Computed values

Calculations on gaseous ScH2(NH2) (name: amidodihydridoscandium) with G0W0@ωB97X-D3(BJ)//ωB97X-D3(BJ) (remark: not checked against measurements) yield a BE of occupied level 1 (levels counted from the highest, degeneracies grouped) of 9.6 eV, a BE of occupied level 2 (levels counted from the highest, degeneracies grouped) of 10.1 eV, a BE of occupied level 3 (levels counted from the highest, degeneracies grouped) of 10.4 eV, a BE of occupied level 4 (levels counted from the highest, degeneracies grouped) of 13.1 eV, a BE of occupied level 5 (levels counted from the highest, degeneracies grouped) of 16.3 eV and a BE of occupied level 6 (levels counted from the highest, degeneracies grouped) of 25.9 eV.
Calculations on an N vacancy with added F near the interface of Si3N4 on the polar faces of Al0.25Ga0.75N (1.4 Å into the Al0.25Ga0.75N from interface 1, the metal face, (0001), of Al0.25Ga0.75N against Si3N4) with HSE06 (remark: one site in one model) yield a total spin magnetization in charge state +1 of 1 μB, a shortest bond distance from the F atom, to a neighbouring Ga, charge state +1 of 1.988 Å, an IAO charge of the F atom, charge state +1 of -0.43 e and a largest atomic Hirshfeld spin population, on Ga, charge state +1 of 0.34 μB.